{"compound": "Si(100)-(2×1), with one H on each dimer atom", "system": "reaction Si-H* + SiMe3Cl → Si-SiMe3* + HCl (ligand exchange on a hydrogen-ended surface), 1.18 nm² cell", "method": "RPBE//r2SCAN+rVV10", "remark": "not checked against measurements", "Ea (relative to the adsorbed state) [eV]": 2.31, "apparent activation energy (TS relative to the separated reactants) [eV]": 2.60, "Eb,rev referenced to the adsorbed products [eV]": 0.84, "max(Ej − Ei) over all states i and later states j of the reaction path, including the desorbed state [eV]": 2.60}